{"formula": "tungsten disulfide", "case": "2D sheet", "xc": "HSE", "calculated energy gap [eV]": 2.46}
{"formula": "FeNiB2", "sg": "Pmc21", "case": "(010) surface, 11.7 Å film", "xc": "r²SCAN", "remark": "doubtful", "electron work function [eV]": 4.93}
{"formula": "hcp nickel", "sg": "#194", "case": "(0001) face, 8.2 Å thick", "xc": "SevenNet-0 (machine-learned potential)", "γ_surf [J/m²]": 1.69, "experiment": "Ni (Fm-3m): mean surface energy 2.28 J/m² (solid-vapor surface)"}
{"formula": "ordered Hf0.5Ti0.5O2", "sg": "#113", "case": "(1 0 0) face, 4.8 Å thick", "xc": "GGA-PBEsol", "conduction band minimum below the vacuum level [eV]": 4.33}